Relaxed structures from a DFT study of interstitial Zn in Bi3SbTe6 (R-3m)

They can include metastable forms and reference structures, such as a clean host or a free molecule. Learned potentials proposed many of the starting structures, and made any amorphous part.

A periodic cell (Bi18Sb6Te36Zn, charge +2), relaxed in r2SCAN+rVV10 with forces of up to 0.15 eV/Å left:
61
Lattice="-4.3691 -2.5225 -10.4233 8.7383 5.045 -10.4233 0 -15.1351 0" pbc="T T T"
Sb 4.362 -7.431 -19.013
Bi 4.371 -0.057 -18.881
Te 2.168 1.251 -17.158
Te 4.378 -10.036 -17.123
Te 2.27 -6.336 -17.103
Te 4.335 -2.494 -17.008
Zn 4.381 2.527 -16.443
Te 0.003 -5.045 -14.275
Te -0.013 -12.664 -14.168
Te 2.232 -8.825 -14.192
Te 6.529 -8.817 -14.199
Te 4.372 -5.106 -14.215
Te 2.135 -1.244 -14.168
Te 6.579 -1.22 -14.192
Te 4.351 2.513 -13.849
Sb 4.423 -7.587 -12.557
Sb -0.046 -15.159 -12.544
Bi -2.213 -11.336 -12.5
Bi 0.014 -7.546 -12.507
Bi -2.134 -3.793 -12.478
Bi 2.184 -3.815 -12.5
Bi 6.58 -3.781 -12.506
Bi 2.057 -11.28 -12.345
Bi 4.367 -0.144 -12.345
Bi 6.658 3.843 -12.346
Te -2.171 -6.321 -10.454
Te 6.549 -6.285 -10.453
Te -4.318 -17.626 -10.407
Te -2.18 -13.854 -10.43
Te -0.066 -10.052 -10.39
Te 4.358 -10.081 -10.422
Te 2.184 -6.323 -10.405
Te 4.368 -2.596 -10.39
Te 0.019 -2.527 -10.434
Te 8.724 -2.512 -10.406
Te 2.158 1.247 -10.372
Te 6.556 1.248 -10.423
Sb 0.113 -5.119 -8.593
Sb 4.229 2.44 -8.566
Bi 6.505 -8.798 -8.456
Bi -2.105 -16.349 -8.414
Bi -0.038 -12.597 -8.33
Bi 2.169 -8.856 -8.334
Bi -2.223 -8.786 -8.306
Bi 4.388 -5.098 -8.306
Bi 2.176 -1.301 -8.331
Bi 6.522 -1.259 -8.337
Te -2.278 -11.362 -6.679
Te 2.241 -11.411 -6.67
Te 0.011 -7.476 -6.681
Te 2.127 -3.861 -6.683
Te -2.134 -3.801 -6.699
Te 4.347 0.08 -6.671
Te 0.017 -15.124 -6.58
Te 4.374 -7.605 -6.583
Te 0.002 -10.091 -3.851
Te 2.22 -13.851 -3.797
Te 2.133 -6.276 -3.794
Te -0.002 -2.553 -3.774
Bi 0.017 -12.564 -2.052
Sb 0.011 -4.991 -2.134

A periodic cell (Bi18Sb6Te36Zn), relaxed in r2SCAN+rVV10:
61
Lattice="-4.3691 -2.5225 -10.4233 8.7383 5.045 -10.4233 0 -15.1351 0" pbc="T T T"
Sb 4.316 -7.565 -18.77
Bi 4.412 -0.046 -18.831
Te 2.12 -13.909 -17.206
Te 4.347 -10.018 -17.066
Te 2.208 -6.32 -17.028
Te 4.342 -2.541 -17.003
Te 4.379 -12.605 -14.272
Te 0.033 -5.026 -14.27
Te 2.258 -8.8 -14.218
Te 6.504 -8.773 -14.207
Te 4.372 -5.073 -14.243
Te 6.615 -1.212 -14.217
Te -0.051 -12.754 -14.081
Te 2.037 -1.236 -14.084
Bi 2.211 -11.345 -12.477
Bi 0.036 -7.551 -12.528
Sb 4.394 -7.522 -12.502
Bi 6.585 -3.76 -12.527
Bi 4.386 0.02 -12.479
Bi 6.558 3.788 -12.496
Bi -2.208 -11.301 -12.423
Bi -2.164 -3.843 -12.443
Bi 2.218 -3.829 -12.424
Sb -0.046 -0.029 -12.197
Te 4.373 -10.042 -10.504
Te 6.596 1.242 -10.503
Te 0.006 -10.098 -10.424
Te -2.164 -6.338 -10.424
Te 2.186 -6.306 -10.425
Te 6.535 -6.273 -10.425
Te 4.364 -2.513 -10.425
Te 2.185 1.262 -10.425
Te -2.226 -13.854 -10.345
Te -0.002 -2.569 -10.345
Sb 4.414 2.55 -8.653
Bi -0.016 -12.632 -8.37
Bi 2.154 -8.782 -8.425
Bi 6.535 -8.768 -8.408
Bi -2.188 -1.264 -8.354
Bi 2.159 -1.266 -8.372
Bi 6.578 -1.311 -8.426
Bi -2.215 -8.851 -8.322
Sb -0.024 -5.09 -8.346
Bi 4.335 -5.061 -8.32
Te 2.333 -11.375 -6.765
Te 4.421 0.142 -6.767
Te -2.245 -11.399 -6.632
Te 4.34 -7.584 -6.579
Te 0 -7.538 -6.607
Te -2.133 -3.838 -6.642
Te 2.113 -3.811 -6.632
Te -0.009 -0.007 -6.577
Zn 4.371 -12.61 -5.217
Te 0.028 -10.071 -3.845
Te 2.163 -6.291 -3.821
Te 0.023 -2.592 -3.784
Te 2.248 1.298 -3.642
Sb 0.054 -5.046 -2.079
Bi -0.042 -12.567 -2.018
Te 0 -7.567 -0.001
Te 0.001 0 -0.001

A periodic cell (Bi18Sb6Te36Zn, charge +1, atomic moments summing to 0.6 μB), relaxed in r2SCAN+rVV10 with forces of up to 0.11 eV/Å left:
61
Lattice="-4.3691 -2.5225 -10.4233 8.7383 5.045 -10.4233 0 -15.1351 0" pbc="T T T"
Sb 4.332 -7.56 -18.764
Bi 4.422 -0.056 -18.836
Te 2.127 1.226 -17.212
Te 4.349 -10.022 -17.061
Te 2.227 -6.318 -17.052
Te 4.364 -2.539 -17.016
Zn 0.005 0.005 -15.639
Te 0.021 -5.054 -14.256
Te 4.388 2.534 -14.269
Te 2.249 -8.802 -14.222
Te 6.508 -8.779 -14.212
Te 4.362 -5.087 -14.22
Te 6.606 -1.217 -14.224
Te -0.047 -12.738 -14.092
Te 2.054 -1.237 -14.095
Bi 2.229 -11.344 -12.479
Bi 0.035 -7.57 -12.511
Sb 4.385 -7.531 -12.507
Bi 6.571 -3.752 -12.512
Bi 4.396 0.036 -12.479
Bi 6.568 3.792 -12.505
Bi -2.223 -11.325 -12.428
Bi -2.161 -3.856 -12.438
Bi 2.189 -3.829 -12.43
Sb -0.04 -15.156 -12.224
Te 4.373 -10.063 -10.479
Te 6.58 1.251 -10.481
Te -2.209 -13.863 -10.368
Te 0.008 -10.105 -10.424
Te -2.166 -6.338 -10.425
Te 2.185 -6.306 -10.425
Te 6.537 -6.273 -10.424
Te -0.003 -2.548 -10.37
Te 4.362 -2.507 -10.424
Te 2.185 1.262 -10.424
Sb 4.41 2.543 -8.627
Bi -0.026 -12.648 -8.37
Bi 2.181 -8.783 -8.419
Bi 6.531 -8.754 -8.412
Bi 2.141 -1.267 -8.37
Bi 6.592 -1.287 -8.42
Bi -2.201 -8.859 -8.337
Sb -0.015 -5.081 -8.342
Bi 4.336 -5.041 -8.338
Bi -2.198 -1.27 -8.344
Te 2.318 -11.375 -6.754
Te 4.417 0.126 -6.755
Te -2.235 -11.394 -6.625
Te 4.35 -7.557 -6.593
Te 0.008 -7.524 -6.629
Te -2.137 -3.834 -6.636
Te 2.122 -3.809 -6.627
Te -0.019 -0.011 -6.58
Te 0.006 -10.073 -3.833
Te 2.144 -6.293 -3.797
Te 0.021 -2.587 -3.789
Te 2.246 1.298 -3.639
Sb 0.039 -5.05 -2.087
Bi -0.051 -12.557 -2.014
Te 0 -7.566 -0.001
Te 0 0 -0.001

A periodic cell (Bi18Sb6Te36Zn, charge +2), relaxed in r2SCAN+rVV10:
61
Lattice="-4.3691 -2.5225 -10.4233 8.7383 5.045 -10.4233 0 -15.1351 0" pbc="T T T"
Sb 4.339 -7.558 -18.793
Bi 4.396 -0.026 -18.768
Te 4.388 -10.012 -17.051
Te 2.258 -6.323 -17.051
Te 2.133 1.227 -17.114
Te 4.369 -2.514 -16.997
Te 4.374 -12.57 -14.232
Te 2.274 -8.79 -14.167
Te 6.494 -8.791 -14.188
Te 4.386 -5.06 -14.169
Te -0.007 -5.02 -14.229
Te 2.132 -1.178 -14.179
Te 6.617 -1.244 -14.169
Te 0.03 -12.66 -14.105
Bi 0.052 -7.534 -12.496
Sb 4.387 -7.512 -12.479
Bi 2.172 -3.727 -12.527
Bi 4.399 0.054 -12.503
Bi 6.586 3.776 -12.505
Bi -2.174 -11.292 -12.371
Bi 2.33 -11.261 -12.316
Bi -2.164 -3.909 -12.303
Bi 6.463 -3.705 -12.295
Sb 0.061 -0.004 -12.332
Te 4.427 -10.055 -10.452
Te -4.367 -17.652 -10.416
Te -2.212 -13.891 -10.428
Te -4.357 -10.073 -10.394
Te -0.001 -10.068 -10.419
Te -2.157 -6.327 -10.419
Te 6.558 -6.301 -10.413
Te 2.201 -6.224 -10.449
Te 0.02 -2.51 -10.403
Te 4.364 -2.485 -10.422
Te 6.623 1.243 -10.44
Te 2.197 1.253 -10.434
Bi -0.115 -12.678 -8.471
Bi 2.202 -8.651 -8.483
Sb 4.535 2.449 -8.538
Sb -0.009 -5.037 -8.372
Bi -2.186 -1.272 -8.356
Bi -2.202 -8.863 -8.294
Bi 6.58 -8.791 -8.31
Bi 4.364 -5.016 -8.342
Bi 6.554 -1.254 -8.341
Bi 2.134 -1.226 -8.3
Te 2.278 -11.362 -7.044
Te 0.027 -7.481 -6.665
Te 4.386 0.103 -6.671
Te -0.018 -15.113 -6.583
Te -2.233 -11.4 -6.641
Te 4.364 -7.55 -6.608
Te -2.113 -3.805 -6.636
Te 2.141 -3.801 -6.645
Zn 2.175 -11.353 -4.492
Te -0.011 -10.055 -3.778
Te 2.162 -6.282 -3.759
Te 0.045 -2.599 -3.748
Te 2.25 1.267 -3.696
Sb 0.042 -5.069 -2.087
Bi -0.063 -12.632 -1.987

A periodic cell (Bi18Sb6Te36Zn, charge +2), relaxed in r2SCAN+rVV10 with forces of up to 0.11 eV/Å left:
61
Lattice="-4.3691 -2.5225 -10.4233 8.7383 5.045 -10.4233 0 -15.1351 0" pbc="T T T"
Sb 4.342 -7.556 -18.768
Bi 4.425 -0.059 -18.843
Te 2.117 1.222 -17.192
Te 4.35 -10.026 -17.069
Te 2.244 -6.315 -17.097
Te 4.377 -2.529 -17.043
Te 4.384 2.531 -14.265
Te 2.239 -8.807 -14.207
Te 6.51 -8.782 -14.203
Te 0.006 -5.06 -14.227
Te 4.353 -5.1 -14.177
Te 6.597 -1.223 -14.208
Te -0.03 -12.715 -14.126
Te 2.084 -1.234 -14.129
Bi 2.243 -11.347 -12.476
Bi 0.032 -7.584 -12.487
Sb 4.375 -7.536 -12.502
Bi 6.559 -3.748 -12.489
Bi 4.4 0.049 -12.477
Bi 6.581 3.799 -12.517
Bi -2.228 -11.353 -12.427
Bi -2.16 -3.861 -12.431
Bi 2.165 -3.819 -12.431
Sb -0.029 -0.017 -12.241
Te 4.375 -10.088 -10.453
Te 6.558 1.265 -10.453
Te -2.187 -13.877 -10.396
Te 0.008 -10.105 -10.424
Te -2.17 -6.333 -10.424
Te 2.185 -6.306 -10.425
Te 6.541 -6.279 -10.425
Te -0.004 -2.522 -10.396
Te 4.362 -2.505 -10.424
Te 2.186 1.262 -10.424
Sb 4.398 2.54 -8.611
Bi -0.031 -12.663 -8.373
Bi -2.189 -8.865 -8.36
Bi 2.205 -8.793 -8.419
Bi 6.529 -8.75 -8.418
Bi 4.338 -5.028 -8.362
Bi 2.128 -1.264 -8.372
Bi 6.597 -1.258 -8.419
Sb -0.004 -5.076 -8.347
Bi -2.211 -1.277 -8.332
Te 2.287 -11.379 -6.72
Te 0.017 -7.511 -6.673
Te 4.401 0.108 -6.722
Te -2.227 -11.389 -6.64
Te 4.364 -7.552 -6.622
Te -2.139 -3.831 -6.647
Te 2.132 -3.804 -6.642
Te -0.013 -0.009 -6.583
Zn 4.374 -12.603 -5.219
Te -0.006 -10.084 -3.806
Te 2.125 -6.296 -3.751
Te 0.021 -2.586 -3.78
Te 2.256 1.302 -3.658
Sb 0.029 -5.056 -2.08
Bi -0.054 -12.556 -2.008
Te 0 -7.566 0
Te 0 0 -0.001

A periodic cell (Bi18Sb6Te36Zn, charge +1, atomic moments summing to 0.6 μB), relaxed in r2SCAN+rVV10:
61
Lattice="-4.3691 -2.5225 -10.4233 8.7383 5.045 -10.4233 0 -15.1351 0" pbc="T T T"
Sb 4.407 -7.592 -18.883
Bi 4.35 0.055 -18.827
Te 2.28 -6.255 -17.179
Te 2.12 -13.875 -17.091
Te 4.334 -2.52 -17.094
Te 4.352 -9.993 -17.049
Zn 2.133 -3.816 -15.668
Te 4.373 -12.596 -14.277
Te 0.006 -12.679 -14.221
Te 2.235 -8.794 -14.172
Te 6.484 -8.756 -14.214
Te 0.002 -5.031 -14.155
Te 6.608 -1.206 -14.199
Te 4.261 -5.085 -14.119
Te 2.095 -1.286 -14.127
Bi -2.167 -11.358 -12.525
Bi 2.212 -11.359 -12.498
Bi 6.547 -11.299 -12.518
Bi 6.572 -3.758 -12.49
Bi 4.382 0.036 -12.484
Sb -0.029 -15.09 -12.427
Bi 0.005 -7.6 -12.423
Sb 4.373 -7.59 -12.41
Bi -2.222 -3.733 -12.416
Bi 2.125 -3.795 -12.261
Te 6.543 1.323 -10.477
Te -2.183 -13.863 -10.426
Te 0.001 -10.102 -10.416
Te 4.36 -10.075 -10.416
Te 8.717 -10.05 -10.411
Te -2.193 -6.292 -10.418
Te 2.177 -6.327 -10.371
Te 6.536 -6.274 -10.425
Te -0.033 -2.48 -10.358
Te 4.359 -2.506 -10.421
Te 2.187 1.26 -10.421
Bi 6.602 -1.215 -8.603
Sb 4.353 -12.548 -8.445
Bi -2.169 -8.849 -8.401
Sb -0.035 -5.04 -8.373
Bi 4.333 -5.044 -8.361
Bi -2.214 -16.368 -8.311
Bi 0.003 -12.638 -8.341
Bi 2.176 -8.841 -8.315
Bi 6.511 -8.785 -8.333
Bi 2.16 -1.256 -8.341
Te -2.237 -11.386 -6.672
Te 4.469 0.073 -6.706
Te -0.006 -15.128 -6.556
Te 2.241 -11.384 -6.628
Te -0.021 -7.507 -6.648
Te 4.348 -7.543 -6.557
Te -2.158 -3.798 -6.641
Te 2.112 -3.807 -6.645
Te -0.006 -10.073 -3.858
Te 2.222 -13.818 -3.75
Te 2.142 -6.264 -3.773
Te 0.003 -2.546 -3.769
Bi -0.01 -12.556 -2.07
Sb 0.016 -5.016 -2.068
Te 0.024 -7.58 -0.059

A periodic cell (Bi18Sb6Te36Zn), relaxed in r2SCAN+rVV10:
61
Lattice="-4.3691 -2.5225 -10.4233 8.7383 5.045 -10.4233 0 -15.1351 0" pbc="T T T"
Sb 4.361 -7.527 -18.92
Bi 4.418 0.042 -18.899
Te 4.397 -9.93 -17.186
Te 2.259 -6.334 -17.17
Te 4.353 -2.479 -17.116
Te 2.585 -13.605 -17.035
Te 2.24 -8.781 -14.256
Te 2.111 -1.216 -14.25
Te 6.592 -1.191 -14.263
Te -0.025 -12.645 -14.246
Te 4.453 -12.529 -14.239
Te 6.505 -8.765 -14.242
Te 0.008 -5.103 -14.248
Te 4.353 -5.086 -14.235
Sb -0.022 -15.116 -12.564
Bi 2.189 -11.324 -12.553
Sb 4.379 -7.529 -12.554
Bi 4.37 0.038 -12.563
Bi -2.205 -11.305 -12.512
Bi 6.605 -11.287 -12.491
Bi 0.015 -7.555 -12.492
Bi -2.151 -3.779 -12.521
Bi 2.184 -3.775 -12.517
Bi 6.541 -3.73 -12.491
Te -4.318 -17.592 -10.476
Te -2.193 -13.846 -10.503
Te 2.213 -13.828 -10.465
Te -0.01 -10.101 -10.472
Te -2.177 -6.299 -10.523
Te 2.203 -6.282 -10.51
Te 6.538 -6.246 -10.522
Te -0.012 -2.494 -10.502
Te 4.325 -2.472 -10.477
Te 6.529 1.308 -10.456
Te 4.37 -10.09 -10.444
Zn 4.369 -12.609 -9.409
Bi 2.15 -8.776 -8.453
Bi 6.583 -8.753 -8.476
Sb -0.006 -5.023 -8.502
Bi 6.552 -1.273 -8.453
Bi -2.159 -16.348 -8.444
Bi -0.041 -12.592 -8.444
Bi -2.216 -8.784 -8.448
Bi 4.366 -5.04 -8.447
Bi 2.151 -1.267 -8.436
Sb 4.392 -12.569 -6.794
Te -2.286 -11.345 -6.757
Te -0.016 -7.436 -6.755
Te -2.07 -3.79 -6.766
Te 2.104 -3.832 -6.754
Te 0.009 -15.1 -6.656
Te 4.371 -7.552 -6.693
Te 1.838 -11.133 -6.578
Te 4.353 -0.367 -6.575
Te 2.221 -13.823 -3.815
Te -0.076 -9.996 -3.829
Te 2.12 -6.251 -3.822
Te 0.001 -2.542 -3.825
Sb 0.015 -5.009 -2.154
Bi -0.006 -12.53 -2.107
Te -0.001 -7.509 -0.09

A periodic cell (Bi18Sb6Te36Zn), relaxed in r2SCAN+rVV10:
61
Lattice="-4.3691 -2.5225 -10.4233 8.7383 5.045 -10.4233 0 -15.1351 0" pbc="T T T"
Sb 4.313 -7.553 -18.864
Bi 4.396 -0.017 -18.874
Te 2.218 1.223 -17.158
Te 4.389 -10.007 -17.116
Te 2.174 -6.323 -17.141
Te 4.353 -2.493 -17.079
Te 4.387 -12.588 -14.278
Te 0 -5.04 -14.271
Te 2.266 -8.798 -14.218
Te 6.494 -8.791 -14.194
Te 2.111 -1.22 -14.219
Te 6.598 -1.226 -14.194
Te 0.072 -12.641 -14.134
Te 4.303 -5.066 -14.15
Bi 0.016 -7.562 -12.563
Bi -2.191 -11.336 -12.526
Bi 2.263 -11.305 -12.47
Sb 4.378 -7.524 -12.453
Bi -2.16 -3.807 -12.481
Bi 2.162 -3.764 -12.462
Bi 6.553 -3.756 -12.471
Sb 0.01 0.004 -12.489
Bi 4.369 0.036 -12.54
Bi 6.582 3.774 -12.503
Te -2.151 -6.324 -10.489
Te 2.168 -6.298 -10.484
Te 6.544 -6.316 -10.478
Te 4.366 -2.496 -10.471
Te 6.595 1.235 -10.507
Te 2.174 -13.85 -10.398
Te -2.157 -13.847 -10.416
Te 0.01 -10.111 -10.424
Te 4.423 -10.071 -10.446
Te -0.03 -2.517 -10.436
Zn 0.019 -12.606 -9.411
Sb 4.444 2.54 -8.476
Bi -2.227 -8.811 -8.417
Bi 2.236 -8.801 -8.433
Bi 6.568 -8.812 -8.406
Sb -0.001 -5.068 -8.437
Bi 4.354 -5.05 -8.446
Bi -2.191 -1.273 -8.413
Bi 2.173 -1.286 -8.417
Bi 6.549 -1.247 -8.416
Bi 0.021 -12.583 -6.721
Te 0.017 -7.524 -6.711
Te 4.395 -7.519 -6.661
Te -2.128 -3.853 -6.72
Te 2.141 -3.851 -6.718
Te 4.375 0.085 -6.723
Te -2.642 -11.197 -6.587
Te 2.699 -11.182 -6.619
Te -0.009 -0.42 -6.48
Te -0.016 -10.07 -3.843
Te 2.136 -6.293 -3.819
Te 2.248 1.285 -3.774
Te 0.011 -2.679 -3.745
Bi 0.008 -12.59 -2.099
Sb 0.015 -5.064 -2.017
Te 0.006 -15.127 -0.047
Te 0 -7.604 -0.017

A periodic cell (Bi18Sb6Te36Zn, charge +1, atomic moments summing to 0.6 μB), relaxed in r2SCAN+rVV10:
61
Lattice="-4.3691 -2.5225 -10.4233 8.7383 5.045 -10.4233 0 -15.1351 0" pbc="T T T"
Sb 4.356 -7.533 -18.918
Bi 4.407 0.027 -18.849
Te 4.381 -9.952 -17.159
Te 2.256 -6.314 -17.164
Te 4.373 -2.491 -17.096
Te 2.449 -13.688 -16.922
Te 4.437 -12.541 -14.274
Te 2.226 -8.759 -14.262
Te 6.519 -8.744 -14.252
Te 6.606 -1.213 -14.261
Te -0.034 -12.636 -14.249
Te 0.004 -5.083 -14.225
Te 4.358 -5.062 -14.236
Te 2.118 -1.232 -14.247
Sb -0.022 -15.114 -12.585
Bi 2.182 -11.307 -12.582
Sb 4.379 -7.505 -12.59
Bi 4.377 0.025 -12.582
Bi -2.2 -11.313 -12.498
Bi 6.627 -11.277 -12.54
Bi 0.014 -7.558 -12.475
Bi -2.151 -3.769 -12.494
Bi 2.181 -3.767 -12.496
Bi 6.54 -3.728 -12.474
Te 2.166 -13.852 -10.509
Te -2.173 -13.841 -10.474
Te 0.006 -10.094 -10.46
Te 4.376 -10.04 -10.498
Te -2.196 -6.282 -10.484
Te 2.194 -6.294 -10.477
Te 6.541 -6.278 -10.482
Te 0.007 -2.48 -10.473
Te 4.34 -2.466 -10.461
Te 6.57 1.291 -10.498
Zn 4.365 -12.58 -9.781
Sb -0.007 -5.023 -8.495
Bi -2.181 -16.361 -8.432
Bi -0.047 -12.596 -8.407
Bi -2.201 -8.791 -8.443
Bi 2.16 -8.771 -8.431
Bi 6.569 -8.76 -8.424
Bi 4.362 -5.028 -8.441
Bi 2.149 -1.265 -8.406
Bi 6.562 -1.261 -8.43
Sb 4.362 -12.587 -7.183
Te -2.271 -11.342 -6.739
Te 0 -7.452 -6.743
Te 4.369 -7.532 -6.673
Te -2.089 -3.792 -6.737
Te 2.115 -3.816 -6.732
Te -0.011 -15.112 -6.647
Te 1.936 -11.183 -6.495
Te 4.36 -0.253 -6.492
Te 2.216 -13.828 -3.808
Te -0.061 -10.017 -3.804
Te 2.134 -6.256 -3.817
Te 0.03 -2.543 -3.832
Sb 0.029 -5.013 -2.17
Bi 0.001 -12.543 -2.073
Te -0.016 -7.514 -0.056
Te 0.02 -15.092 -0.033

A periodic cell (Bi18Sb6Te36Zn, charge +2), relaxed in r2SCAN+rVV10:
61
Lattice="-4.3691 -2.5225 -10.4233 8.7383 5.045 -10.4233 0 -15.1351 0" pbc="T T T"
Sb 4.309 -7.564 -18.922
Bi 4.328 -0.041 -18.758
Te 4.346 -10.043 -17.15
Te 2.248 -6.387 -17.076
Te 2.107 1.216 -17.084
Te 4.384 -2.553 -17.025
Te 0.008 -5.058 -14.253
Te -0.008 -12.696 -14.203
Te 4.354 -5.152 -14.156
Te 2.124 -1.25 -14.193
Te 6.607 -1.247 -14.184
Te 4.383 2.503 -14.221
Te 2.244 -8.791 -14.132
Te 6.471 -8.817 -13.796
Bi 2.166 -11.393 -12.52
Bi -2.175 -11.346 -12.477
Bi -0.026 -7.545 -12.481
Bi -2.158 -3.756 -12.537
Bi 2.193 -3.798 -12.486
Bi 6.613 -3.824 -12.532
Sb 0.038 -0.014 -12.455
Bi 4.383 -0.031 -12.483
Bi 6.543 3.616 -12.353
Sb 4.215 -7.502 -12.286
Te -2.15 -13.863 -10.402
Te 0.007 -10.1 -10.414
Te 4.317 -10.129 -10.376
Te -2.205 -6.288 -10.409
Te 2.126 -6.296 -10.39
Te 6.555 -6.304 -10.394
Te 4.385 -2.567 -10.41
Te -4.362 -2.548 -10.41
Te -0.006 -2.542 -10.434
Te 8.728 -2.537 -10.43
Te 6.546 1.182 -10.382
Te 2.193 1.251 -10.421
Bi 6.411 -8.926 -8.513
Bi -2.197 -8.706 -8.527
Bi -2.181 -1.326 -8.462
Bi 2.282 -1.347 -8.542
Bi 0.071 -12.597 -8.423
Bi 2.16 -8.826 -8.32
Bi 4.349 -5.104 -8.326
Sb -0.036 -5.028 -8.317
Bi 6.575 -1.317 -8.311
Sb 4.364 2.461 -8.346
Te -2.235 -11.362 -6.71
Te -0.035 -7.498 -6.655
Te 2.127 -3.803 -6.665
Te 4.355 0.008 -6.665
Te 2.25 -11.395 -6.642
Te 4.369 -7.612 -6.592
Te -2.149 -3.812 -6.649
Te 0.026 -0.041 -6.632
Zn -2.169 -13.892 -5.938
Te 2.247 -13.832 -3.767
Te 0.027 -10.113 -3.829
Te 2.116 -6.286 -3.768
Te -0.016 -2.606 -3.743
Sb 0.013 -5.053 -2.033
Bi 0.125 -12.554 -1.942

A periodic cell (Bi18Sb6Te36Zn, charge +1, atomic moments summing to 0.6 μB), relaxed in r2SCAN+rVV10:
61
Lattice="-4.3691 -2.5225 -10.4233 8.7383 5.045 -10.4233 0 -15.1351 0" pbc="T T T"
Sb 4.333 -7.57 -18.827
Bi 4.361 -0.038 -18.81
Te 4.349 -10.037 -17.11
Te 2.205 -6.334 -17.116
Te 2.117 1.221 -17.142
Te 4.356 -2.527 -17.031
Te 4.358 -12.594 -14.304
Te -0.006 -5.04 -14.308
Te 2.242 -8.787 -14.239
Te 6.504 -8.789 -14.224
Te 4.375 -5.082 -14.223
Te 2.106 -1.196 -14.239
Te 6.603 -1.215 -14.202
Te -0.088 -12.667 -14.134
Bi 2.177 -3.746 -12.561
Bi 6.575 3.774 -12.557
Bi 2.207 -11.321 -12.507
Bi 0.012 -7.551 -12.535
Sb 4.379 -7.541 -12.512
Bi -2.159 -3.797 -12.529
Bi 6.516 -3.739 -12.451
Bi 4.36 0.051 -12.538
Sb 0.003 -0.044 -12.423
Bi -2.24 -11.375 -12.272
Te 2.164 -13.852 -10.461
Te -0.008 -10.082 -10.457
Te 4.395 -10.106 -10.521
Te -2.181 -6.322 -10.46
Te 2.166 -6.26 -10.522
Te 6.543 -6.3 -10.455
Te -0.009 -2.524 -10.452
Te 4.341 -2.491 -10.456
Te 6.549 1.262 -10.461
Te -2.192 -13.91 -10.394
Te 8.701 -2.495 -10.397
Bi 2.226 -8.792 -8.636
Sb -0.027 -5.007 -8.479
Bi 4.337 -4.996 -8.462
Sb 4.402 2.491 -8.511
Bi -0.046 -12.618 -8.406
Bi 6.575 -8.858 -8.449
Bi -2.215 -8.834 -8.389
Bi -2.197 -1.29 -8.351
Bi 2.134 -1.233 -8.376
Bi 6.514 -1.243 -8.355
Te 2.274 -11.299 -6.779
Te 0.086 -7.519 -6.76
Te -2.257 -11.382 -6.681
Te 4.346 -7.571 -6.722
Te -2.13 -3.839 -6.674
Te 2.107 -3.81 -6.712
Te 4.343 0.098 -6.683
Te -0.021 -15.121 -6.609
Zn 2.215 -8.907 -5.258
Te 2.236 -13.84 -3.778
Te 0.005 -10.074 -3.76
Te 0.007 -2.599 -3.818
Te 2.088 -6.368 -3.736
Bi -0.001 -12.649 -2.041
Sb -0.026 -5.007 -2.02
Te 0.006 -0.021 -0.03

A periodic cell (Bi18Sb6Te36Zn, charge +1, atomic moments summing to 0.5 μB), relaxed in r2SCAN+rVV10:
61
Lattice="-4.3691 -2.5225 -10.4233 8.7383 5.045 -10.4233 0 -15.1351 0" pbc="T T T"
Sb 4.396 -7.572 -18.799
Bi 4.35 -0.029 -18.769
Te 2.117 -13.889 -17.097
Te 4.38 -10.035 -17.125
Te 2.251 -6.348 -17.119
Te 4.356 -2.532 -17.014
Zn -0.012 -10.105 -14.906
Te 4.369 -12.584 -14.278
Te 0.046 -5.084 -14.277
Te 6.507 -8.785 -14.197
Te 4.399 -5.129 -14.198
Te 2.12 -1.24 -14.191
Te 6.616 -1.195 -14.192
Te -0.024 -12.651 -14.147
Te 2.21 -8.831 -14.131
Bi -2.134 -3.837 -12.558
Bi 6.574 -11.336 -12.53
Bi 2.227 -3.8 -12.525
Bi 6.581 -3.755 -12.541
Bi 4.36 0.045 -12.545
Bi -2.273 -11.418 -12.421
Bi 2.234 -11.39 -12.403
Bi 0.01 -7.529 -12.395
Sb 4.508 -7.503 -12.332
Sb 0.021 -0.144 -12.316
Te -0.057 -10.137 -10.457
Te 4.389 -10.111 -10.459
Te 2.195 -6.302 -10.457
Te 6.588 -6.306 -10.496
Te -4.292 -2.572 -10.491
Te 4.38 -2.457 -10.485
Te -2.175 -13.929 -10.413
Te -2.196 -6.309 -10.412
Te 0.024 -2.557 -10.442
Te 8.708 -2.509 -10.417
Te 2.187 1.229 -10.414
Te 6.546 1.273 -10.44
Bi 2.075 -8.908 -8.526
Bi 6.694 -8.913 -8.536
Bi 4.384 -4.908 -8.525
Bi -0.008 -12.678 -8.375
Bi -2.231 -8.829 -8.376
Sb -0.022 -5.076 -8.358
Bi -2.157 -1.296 -8.38
Bi 6.549 -1.247 -8.376
Sb 4.342 2.492 -8.361
Bi 2.165 -1.286 -8.35
Te 4.4 -7.568 -7.059
Te -2.233 -11.4 -6.668
Te 2.229 -11.372 -6.685
Te 0.02 -7.543 -6.686
Te 2.156 -3.855 -6.67
Te -2.123 -3.843 -6.639
Te -0.002 -0.031 -6.591
Te 4.361 0.056 -6.64
Te 0.002 -10.099 -3.876
Te 0.002 -2.615 -3.771
Te 2.293 1.261 -3.775
Te 2.149 -6.326 -3.718
Bi 0.055 -12.627 -2.119
Sb -0.099 -4.986 -1.887
